Al4 Cu1 Ir2 [R-3m] by SCAN → density of states within about 0.2 eV of the Fermi level 0.261 states/eV per atom